* Na2IrF6 in P-31m: HSE06 calculated widest band gap in the vicinity of the Fermi level 2.421 eV, calculated HOMO-LUMO energy gap ΔEHL 2.061 eV, maximum spin magnetic moment on a single atom 0.638 μ_B